Computed values

At the PBEsol+D3(BJ) level, CdGeN₂(1 1 0) (I-42d) (8.6 Å film) shows a computed electronic band gap of 0.9 eV.
According to HSE12s, ordered WS₁.₅Te₀.₅ (C2/m) has a computed electronic band gap of 1.1 eV.
At the PBEsol level, Ti₂AgCu₃(11-20) (P3m1) (6.7 Å film) shows a surface formation energy of 1.6 J/m2.
According to r2SCAN, the Ca_Pt defect in fluorite-type PtSn₂ (1 in 8) has an a-axis lattice constant of 6.575 angstrom, an average distance from the dopant site to its 8 nearest neighbors of 3.004 angstrom and a relative variation of the volume per atom of 4.425 %.